compound  system  theory  remark  log10(k_max / s⁻¹) for total one-step unimolecular decomposition at 100 °C, with k_max an upper bound  log10(k_max / s⁻¹) for total one-step unimolecular decomposition at 200 °C, with k_max an upper bound  log10(k_max / s⁻¹) for total one-step unimolecular decomposition at 300 °C, with k_max an upper bound  log10(k_max / s⁻¹) for total one-step unimolecular decomposition at 400 °C, with k_max an upper bound  temperature where the upper bound to the summed rate of one-step unimolecular decomposition pathways equals 0.01 s⁻¹ [°C]
gaseous CHCCHCHCHO  10 Pa in 100 Pa of N2  unimolecular rate theory on PBE0-D3(BJ)  the same calculation in ωB97M-V missed its lab check on main-group rates; faster routes may be missing  -28.3  -18.7  -12.4  -8.0  610
gaseous IrH(PF3)4  N2 bath gas at 100 Pa, reactant at 10 Pa  unimolecular rate theory on CCSD(T)//PBE0-D3(BJ)  the same calculation in ωB97M-V missed its lab check on main-group rates  -2.2  2.6  5.6  6.5  105
gaseous CH3C(O)CHCCH2  N2 bath gas at 100 Pa, reactant at 10 Pa  unimolecular rate theory on ωB97M(2)//PBE0-D3(BJ)  the same calculation in ωB97M-V missed its lab check on main-group rates; faster routes may be missing  -25.1  -15.6  -9.5  -5.1  500
gaseous CH3C(O)NCH2  10 Pa in 100 Pa of N2  unimolecular rate theory on ωB97M-V//PBE0-D3(BJ)  this method missed its lab check on main-group rates; faster routes may be missing  -22.7  -13.9  -8.3  -4.5  495